Q: What does rev-vdW-DF2//r2SCAN+rVV10 give for the reaction [C5H4N]* + Ru(chd)(CO)3 → [C5H4N]Ru(chd)(CO)2* + CO (Ru(chd)(CO)3 = tricarbonyl(1,3-cyclohexadiene)ruthenium) at a full inhibitor layer of pyridine (bound by pyridine → C5H4N* + ½ H2; 4.7 per nm²) on bare Cu(111) (1.48 nm² cell) (remark: not checked against measurements; a surface atom is drawn up, over an unknown barrier; from a constrained structure, not a true saddle)?
A: The transition-state level, with the zero of energy at the separated reactants is 2.95 eV and the ETS − EIS, with the adsorbed state as initial state (IS) is 3.32 eV.

Q: What does ωB97M-V//r2SCAN+rVV10 give for the reaction Hf(NMe2)4 → HfC8H24N4(H)* (in which the surface's O-H bond parts, with what it took from the surface in brackets; Hf(NMe2)4 = tetrakis(dimethylamido)hafnium) at a full inhibitor layer of p-toluidine (bound by toluidine + OH* → C7H8N* + H2O; 4.2 per nm²) on a-HfO2 (6.7 OH/nm²) (1.19 nm² cell) (remark: not checked against measurements; a product has no bond to the surface, and might desorb; one patch of a glass that a learned potential made; other bonds change too)?
A: The energy of the adsorbed products relative to the separated reactants is 0.69 eV.

Task: estimate the transition-state theory on rev-vdW-DF2//r2SCAN+rVV10 result for the reaction O-[C10H23Si]* + Hf(NMe2)4 → O-Hf(NMe2)3* + [C10H23Si]NMe2 (Hf(NMe2)4 = tetrakis(dimethylamido)hafnium) at a full inhibitor layer of (dimethylamino)dimethyl(octyl)silane (bound by SiMe2(nOct)(NMe2) + H* → SiC10H23* + C2H7N; 2.8 per nm²) on a-SiO2 (4.1 OH/nm²) (1.45 nm² cell, gas at 10 Pa) (remark: not checked against measurements; one patch of a glass that a learned potential made; the slab has a lower form; with estimated vibrations).
Answer: lg(k/s⁻¹) for the reaction starting from the adsorbed state, 250 °C -19.9

Q: What does r2SCAN+rVV10 give for the reaction Ru(tmm)(CO)3 → Ru(tmm)(CO)2* + CO* (Ru(tmm)(CO)3 = tricarbonyl(trimethylenemethane)ruthenium) at a full inhibitor layer of (dimethylamino)dimethyl(octyl)silane (bound by SiMe2(nOct)(NMe2) → SiC12H28N* + ½ H2; 1.9 per nm²) on bare Ru(0001) (1.57 nm² cell) (remark: not checked against measurements; the top may be a constrained point on the way into the layer)?
A: The transition-state level, with the zero of energy at the separated reactants is -0.33 eV and the ETS(inhibited) − ETS(uninhibited), each at its best site is 3.61 eV.

Q: What does transition-state theory on r2SCAN+rVV10 give for the reaction C3H7Cl2Si* + H2 → C3H8Cl2Si + H* at a full inhibitor layer of trichloro(propyl)silane (bound by Si(nPr)Cl3 → SiC3H7Cl2* + Cl*; 1.7 per nm²) on clean TiN(100) (1.78 nm² cell, gas at 10 Pa) (remark: this method missed its lab check on layers' densities and losses; the loss may only thin the layer)?
A: The lg(r_net / s⁻¹) per site, competing pathways excluded, T = 150 °C is -15.2, the lg(r_net / s⁻¹) per site, competing pathways excluded, T = 250 °C is -10.8, the lg(r_net / s⁻¹) per site, competing pathways excluded, T = 350 °C is -7.9 and the lg(r_net / s⁻¹) per site, competing pathways excluded, T = 450 °C is -5.8.

Task: estimate the optB88-vdW//r2SCAN+rVV10 result for the reaction MoCp2H2 → MoH(C5H5)2* + H* (MoCp2H2 = bis(cyclopentadienyl)dihydridomolybdenum) at a full inhibitor layer of aniline (bound by aniline → C6H6N* + ½ H2; 2.7 per nm²) on bare W(110) (1.48 nm² cell) (remark: not checked against measurements; a higher saddle may lie on the way; from a constrained structure, not a true saddle; other bonds change too; the inhibitors move aside, over an unknown barrier; the top may be a constrained point on the way into the layer).
Answer: transition-state level, with the zero of energy at the separated reactants 0.18 eV and ETS(inhibited) − ETS(uninhibited), each at its best site 4.44 eV

Q: What does transition-state theory on optB88-vdW//r2SCAN+rVV10 give for the reaction Si-H* + MoCl5 → Si-Cl* + MoHCl4 at a full inhibitor layer of (dimethylamino)trimethylsilane (bound by SiMe3(NMe2) + H* → SiC3H9* + C2H7N; 3.4 per nm²), less one molecule per cell, on 2×1 reconstruction of Si(100) with one OH and one H coadsorbed on each dimer and OH at the same end of every dimer in a row (1.18 nm² cell, gas at 10 Pa) (remark: not checked against measurements; an electron may have moved between the precursor and the surface; an unconfirmed saddle; with estimated vibrations)?
A: The kB T² d ln k/dT for the reaction from the adsorbed state at 400 °C is 1.46 eV and the lg(k/s⁻¹) for the reaction starting from the adsorbed state, 400 °C is 1.4.

Q: What does transition-state theory on r2SCAN+rVV10 give for MoCl5 adsorbed on a full inhibitor layer of octylphosphonic acid (bound by OctPO3H2 → OctPO3H2*; 4.5 per nm²), less one molecule per cell, on amorphous Al2O3 with 7.2 OH per nm² (1.11 nm² cell) (remark: not checked against measurements; one patch of a glass that a learned potential made; the reference layer relaxed to a lower form; the slab has a lower form; with estimated vibrations)?
A: The kB T² d ln k_des/dT for molecular desorption at 400 °C is 0.92 eV, the log10(A_des / s⁻¹) for molecular desorption at 400 °C is 16.5, the log10(k_des/s⁻¹) for molecular desorption at 250 °C is 7.7, the log10(k_des/s⁻¹) for molecular desorption at 400 °C is 9.7 and the log10(k_des/s⁻¹) for molecular desorption at 550 °C is 10.9.

Q: What does transition-state theory on r2SCAN+rVV10 give for the reaction Al(iBu)3 → Al(iBu)2* + iBu* (Al(iBu)3 = triisobutylaluminium) at a full inhibitor layer of aniline (bound by aniline → C6H6N* + ½ H2; 2.6 per nm²), less one molecule per cell, on clean molybdenum (110) surface (1.54 nm² cell, gas at 10 Pa) (remark: not checked against measurements; with estimated vibrations)?
A: The kB T² d ln k/dT for the reaction from the adsorbed state at 250 °C is 0.27 eV, the log10 of the frequency factor for reaction of the adsorbed molecule in s⁻¹ at 250 °C is 11.9, the lg(k/s⁻¹) for the reaction starting from the adsorbed state, 250 °C is 9.3, the log10 kr (reverse reaction, kr in s⁻¹) at 250 °C is 7.5 and the log10 of the one-way (forward) rate per site in s⁻¹ at 250 °C, with no reverse reaction is 4.2.

Task: estimate the ωB97M-V//r2SCAN+rVV10 result for the reaction MoOCl3* + H2 → MoHOCl2* + HCl on m-ZrO2(-111), hydroxylated with 4.5 μ2-OH per nm², bearing the product of O-H* + MoOCl4 → O-MoOCl3* + HCl (1.33 nm² cell) (remark: not checked against measurements).
Answer: ETS − EIS, with the adsorbed state as initial state (IS) 1.41 eV, transition-state level, with the zero of energy at the separated reactants 1.21 eV, energy of the adsorbed products relative to the separated reactants 0.85 eV, overall reaction energy, separated reactants to separated products 0.93 eV and by-product desorption energy 0.08 eV

Q: What does HSE06-D3(BJ)//r2SCAN+rVV10 give for bis(ethylcyclopentadienyl)ruthenium adsorbed on a full inhibitor layer of pyridine (bound by pyridine → C5H4N* + H*; 2.0 per nm²), less one molecule per cell, on a-MoO3 surface (4.1 OH nm⁻²) representing the native oxide of molybdenum (1.46 nm² cell) (remark: not checked against measurements; one patch of a glass that a learned potential made)?
A: The non-dissociative adsorption energy (negative if bound) is -0.97 eV.

Q: What does transition-state theory on rev-vdW-DF2//r2SCAN+rVV10 give for tris(acetylacetonato)ruthenium adsorbed on clean cobalt (0001) surface (1.47 nm² cell, gas at 10 Pa) (remark: this method missed its lab check on desorption; crowded by its periodic images; the adsorbed molecule has a nearly broken bond)?
A: The log10 of the fractional coverage of physisorbed or chemisorbed intact molecules in equilibrium with the gas at 250 °C, not counting reactions is 0.0.